Crystal	Space group	Case	Theory	Remark	Result
cubic Y2O3	Ia-3	complex of an O vacancy and a Ge-on-Y substitution, net charge -1, at the Y lattice position having 6 O atoms 2.25 to 2.33 Å away	r2SCAN	such values missed their lab check, which had only other elements	initial-state shift in Y 3d core-electron binding energy (ΔCEBE) from its perfect-crystal value, for a single atom 3.0 Å from the defect center 0.02 eV; initial-state Y 3d core-level binding-energy shift relative to the perfect crystal (single atom 3.1 Å from the defect center, lower value of the 2 inequivalent sites at that distance) -0.14 eV; Y 3d BE shift vs. defect-free bulk in the initial-state approximation (single atom 3.1 Å from the defect centre, higher-valued of 2 environments at this distance) -0.06 eV; initial-state shift in Y 3d core-electron binding energy (ΔCEBE) from its perfect-crystal value, for a single atom 3.6 Å from the defect center -0.25 eV; initial-state shift in Y 3d core-electron binding energy (ΔCEBE) from its perfect-crystal value, for a single atom 3.7 Å from the defect center -0.19 eV; initial-state shift in Y 3d core-electron binding energy (ΔCEBE) from its perfect-crystal value, for a single atom 4.1 Å from the defect center -0.63 eV
adsorbate-free hexagonal La2O3(0001)	-	surface O atom (bonded to N of the adsorbate; 2.7 Å above the adsorbate-free surface's top heavy atom) beside reacted NF3 (split into NO (with O from the slab, on La and O) and 3 × F (on La)), adsorption density 0.83 nm⁻²	PBEsol ΔSCF on r²SCAN+rVV10 geometries	its lab check passed, but had no case like this; the substrate's O line converged slowly; other products may be lower; a little less sure, as it converged slowly	O 1s binding energy shift relative to the substrate peak 3.97 eV
cubic Sc2O3	-	Li-on-Sc substitution, substitutional site 8a, coordination number 6 with O ligands, mean bond length at the site 2.12 Å	r2SCAN	-	shortest Li–O bond length, q = +2 1.94 Å; Δr(Li) from the lattice site, q = +2 0.82 Å; shortest Li–O bond length, q = -1 2.01 Å; Δr(Li) from the lattice site, q = -1 0.21 Å
isolated Ge adatom on Mg(0001)	-	-	r²SCAN+rVV10	-	nearest Mg neighbor distance at the minimum-energy binding site 2.62 Å; vertical distance above the outermost atom of the clean surface, at the minimum-energy site 1.73 Å; adatom local spin magnetic moment, magnitude, by Hirshfeld analysis at the energetically most favourable site 0.00 Bohr magnetons
Ge	-	interstitial vanadium atom, at the measured lattice, charge +1, spin 2, about Td symmetry, nucleus: Ge with 4 Ge at 2.43 to 2.45 Å, 5.01 Å from the atom with the most spin, mean of 4 alike	PBEsol on HSE06 geometries	not a gapped ground state in this method; the isotropic part lacks core polarization	a_iso(⁷³Ge) -5.66 MHz; anisotropic ⁷³Ge hyperfine coupling constant b (A∥ = a + 2b) -0.16 MHz
α-Al2O3	R-3c	complex of a Zn-on-Al substitution and a C-on-Al substitution, net charge +2, spin quantum number 1, approx. C1 local symmetry	DD-PBE0 on HSE06 geometries	-	integrated spin density summed over all Al sites -0.03 electrons; integrated spin density summed over all C sites 0.00 electrons; integrated spin density summed over all O sites 2.02 electrons; integrated spin density summed over all Zn sites 0.01 electrons
cubic NiSi2	Fm-3m	Li diffusion by exchange with a vacancy, replacing silicon, with a silicon-site vacancy as its partner	PBEsol on r²SCAN geometries	the same calculation in r2SCAN missed its lab check; may not be converged with the cell's size; an upper bound	activation energy for diffusion with a frozen-in vacancy concentration 1.58 eV
AlN in the flat-layer P6_3/mmc-type hexagonal structure (planarity imposed), with Mg on 16.7% and Ti on 16.7% of cation sites	-	epitaxially strained to the (0001) plane of the wurtzite phase at -3% biaxial strain, single Al32Mg8Ti8N48 SQS	HSE06 on r²SCAN+rVV10 geometries	not checked against measurements	energy of the highest occupied state measured from the wurtzite film's, with the anions as the common reference 0.77 eV; conduction-band minimum (CBM) position vs. that of the WZ film, with energies lined up at the anions -0.22 eV